Simulation summary

Sn3GeSe4 (P4/mmm) | r2SCAN | volume per atom: 26.0 Å³/atom